Computed values

Within r²SCAN, Ge2N (P1, triclinic) is found to have a D_calc of 5.29 g/cc, an energy above the lowest-energy combination of other phases of 80 meV per atom and an atomization energy per atom of 4.20 eV per atom.
Within r²SCAN, HfMo2Mn intermetallic (P3m1, trigonal) is found to have a formation energy from the elements of 0.0 eV per atom.
Within r²SCAN, the copper tantalum oxide Cu2Ta4O11 (C2/c, monoclinic) is found to have a D_calc of 8.18 g/cc, an energy above the lowest-energy combination of other phases of 34 meV per atom and an atomization energy per atom of 6.77 eV per atom.
Within derived from DFT (r2SCAN), the zirconium molybdenum oxide ZrMo2O8 (C2/m, monoclinic) is found to have a band gap of the r2SCAN starting point for G0W0 of 3.31 eV.